tetragonal As4 Cu3 Ni1 Sr2 (P-4m2), neutral Ni antisite on the Cu site (NiCu) (4-fold site), 30-atom cell, from the pure elements by r2SCAN+rVV10 -> E_f -0.14 eV
hexagonal C2 Nb1 Ta1 (P-6m2), neutral Nb self-interstitial (Nb_i), 32-atom cell, from the pure elements by r2SCAN (remark: doubtful) -> E_f 4.69 eV
tetragonal Cu1 Pt3 Sc2 Si4 (P-4m2), neutral Si self-interstitial (Si_i), 40-atom cell, from the pure elements by rev-vdW-DF2 (remark: doubtful: it includes the strain energy of another functional's geometry) -> E_f 2.32 eV
monoclinic Ca6 Ge2 O1 (P2_1/c), neutral interstitial N atom (N_i), 36-atom cell, from the pure elements by r2SCAN+rVV10 -> E_f -3.59 eV